Simulation summary

gas-phase dissociative electron attachment e⁻ + Mg(NH2)(NEtMe) → Mg(NEtMe) + NH2⁻ by r2SCAN-D4//ωB97X-D3(BJ) (remark: not checked against measurements) → thermochemical threshold at 0 K 2.82 eV
amorphous In-Ga-Zn-O (In:Ga:Zn = 2:2:1), O atom (bonded to 2 In and 1 Ga; 3.03 Å from the defect) at interstitial H (charge -1; as a hydroxyl; nearest metals Ga at 2.3 Å, Ga at 2.8 Å, In at 2.9 Å, Zn at 2.9 Å and In at 3.3 Å) by LAK on r2SCAN geometries (remark: such values missed their lab check; a learned potential made the glass; metals trap two of the electrons, and in HSE06 such forms are almost never as stable as charge +1; includes a lasting rearrangement of the glass) → ¹⁷O quadrupolar coupling constant C_Q 5.39 MHz
Cl/Si(110), reaction SiH4(g) + Cl* → H* + SiH3Cl(g) (exchange with a surface group; the two bonds swap partners) at a surface Si atom, in-plane supercell area 1.25 nm² by HSE06-D3(BJ)//r2SCAN+rVV10 (remark: not checked against measurements; includes the strain of a crowded layer) → adsorption energy before reaction, E(adsorbed) − E(separated) -0.21 eV, E(separated products) − E(separated reactants) -0.41 eV, pre-desorption reaction energy, from separated reactants to adsorbed products -0.72 eV, energy cost of desorbing the gaseous product from the surface 0.31 eV
the gas-phase dissociation Si(OEt) → Si + OEt by r2SCAN-D4//ωB97X-D3(BJ) (remark: not checked against measurements; a structure keeps a stray imaginary mode) → BDE at 0 K 4.36 eV
3C-SiC, V_Si–V_C center, 3C polytype, charge +1, spin 3/2, about C3v symmetry, nucleus: Si with 3 C at 1.86 to 1.87 Å, 3.78 Å from the atom with the most spin, mean of 3 alike by HSE06 (remark: a state with opposed spins is lower; not HSE06's ground state) → integrated spin magnetization in the atom's Voronoi volume 0.010 electrons, site-projected net spin of p character (PAW sphere) 0.002 electrons
3-layer stack of H-MoTe2 in AbA BcB CaC stacking, registry given bottom first, anions in caps by r2SCAN+rVV10 → separation of the closest atomic planes of layers 1 and 2 (numbered bottom to top) 3.566 Å, separation of the closest atomic planes of layers 2 and 3 (numbered bottom to top) 3.567 Å
organosilicate glass (SiCOH) with CH3/Si = 2/3 (Si27C18O45H54 model), one HCl molecule, most stable site in a single supercell, center 2.92 Å from the nearest unperturbed host atom, shortest guest–host distance d(H–O) = 1.91 Å by PBE0-D3(BJ) on r2SCAN+rVV10 geometries (remark: not checked against measurements; the glass is a bond-switching model) → dissolution energy (referenced to the free gas, negative if favorable) -0.41 eV
low quartz (SiO2), Mg_Si–Mg_Si center, charge -2, atom: Mg with 4 O at 1.85 to 2.03 Å, part of the defect by PBEsol ΔSCF on r2SCAN geometries (remark: such values missed their lab check, which had only other elements; the frozen core may make Mg's shifts 10 to 20% too large) → Mg 2p XPS chemical shift vs. Mg on the Si site (q = -2) 1.23 eV
YPd (Cmcm, no. 63), a < c < b by PBEsol → cell parameter a 3.675 Å, b lattice parameter 10.393 Å, c 4.521 Å
surface decomposition of Ru(C6H6)* to Ru* + C6H6* over Ru(10-15) by harmonic transition-state theory on RPBE//rev-vdW-DF2 → log10 of the rate constant of the forward reaction in s⁻¹ at 200 °C 0.7, log10 of the rate constant of the forward reaction in s⁻¹ at 300 °C 2.7, log10 of the rate constant of the forward reaction in s⁻¹ at 400 °C 4.1, log10 k_b (s⁻¹ per site, unit coverages) at 300 °C 5.2
bcc W(110)/melt-quenched Ti2ON/bcc W(110) junction with a Ti2ON thickness of about 10 Å, min. energy over 3 small samples, stack read from bottom to top, orientation relationship: close-packed rows parallel by LDA + Landauer transport (remark: the same calculation in r2SCAN missed its lab check on sharp joins of pure metals; a learned potential made the glass; the film has reacted with the leads; its magnetic state is unsure) → Sharvin-corrected specific resistance 4.96 fΩ m², ⟨R⟩, average electron reflection probability 82.1 %, areal Landauer conductance 0.1655 ×10¹⁵ S/m²
gas-phase dissociation SeMe(SiH3)⁺ → Se(SiH3) + CH3⁺ by ωB97M-V//ωB97X-D3(BJ) (remark: not checked against measurements) → dissociation energy at 0 K 3.85 eV